| Crystal | Symmetry | Method | Electron DOS mass mde [m_e] | Conduction band effective density of states Nc at 300 K [cm^-3] | Energy separation to the next conduction band of the same spin [eV] | Hole effective mass mh* [m_e] | Valence band DOS mass [m_e] | Valence band effective density of states Nv at 300 K [cm^-3] |
|---|---|---|---|---|---|---|---|---|
| Rb3YNp2Te6 | C2/m | r2SCAN+rVV10 | 1.4 | 4.3e+19 | 0.08 | 2.7 | 2.1 | 7.5e+19 |